Calculated properties

When the etch step (*Ge)(*GeH)(*Si)Si(OH) + HF(g) → (*Ge)(*GeH)(*Si)SiF + H2O(g) (HF replacing OH) on OH/H-terminated Si0.5Ge0.5(100) (OH on Si and H on Ge in each dimer, alternating sides of the row) (at the Si that starts bonded to O at 1.66, Si at 2.36, Ge at 2.40 and Ge at 2.47 Å, whose 1.66 Å bond breaks, 1.22 nm² cell) is calculated with r²SCAN+rVV10 (remark: one random arrangement of the alloy), the zero-point vibrational energy (ZPVE) correction to the barrier height from the adsorbed state is -0.03 eV, the zero-point vibrational energy (ZPVE) contribution to the transition state energy relative to isolated reactants is 0.05 eV, the change in zero-point energy upon adsorption, before reaction is 0.08 eV and the ZPVE term in ΔE_r (sep. reactants → sep. products) is 0.03 eV.

We ran r²SCAN+rVV10 on the reaction O-H* + SiMe3Cl → O-SiMe3* + HCl (first ligand exchange) on amorphous SiO2 with an areal OH density of 4.1 groups/nm² (1.45 nm² cell) (remark: one patch of a glass that a learned potential made; the reference surface relaxed to a lower form) and found that its ZPE(TS) − ZPE(adsorbed state) is 0.02 eV, its zero-point vibrational energy (ZPVE) correction to the TS energy, relative to the separated reactants is 0.04 eV, its change in zero-point energy on adsorption, before reaction is 0.02 eV and its change in the reaction energy on including ZPE, for separated reactants going to separated products is -0.12 eV.

When the ligand transfer F* + In(CH3)3 → CH3* + InF(CH3)2, which hands CH3 to a top Zn atom (originally bonded to 4 F and 1 O) on fluorinated w-ZnO(10-10) (11.9 F/nm²) (1.34 nm² cell) is calculated with r²SCAN+rVV10 (remark: the surface is metastable, as it has a lower form), the ΔE_ZPE for the barrier measured from the adsorbed state is -0.02 eV, the ZPE correction to E_TS (referenced to separated reactants) is 0.00 eV, the ZPVE correction to the adsorption energy before reaction is 0.02 eV and the zero-point correction to ΔE_r, non-interacting reactants to non-interacting products is 0.00 eV.

When the reaction H(g) + H* → H2(g) (abstraction by a radical) at a surface N adatom on H-passivated InN(0001) (2×2) surface with N adatoms (1.30 nm² cell) is calculated with r²SCAN+rVV10, the ZPE(TS) − ZPE(adsorbed state) is -0.03 eV, the zero-point vibrational energy (ZPVE) correction to the TS energy, relative to the separated reactants is -0.03 eV, the change in zero-point energy on adsorption, before reaction is 0.00 eV and the change in the reaction energy on including ZPE, for separated reactants going to separated products is -0.03 eV.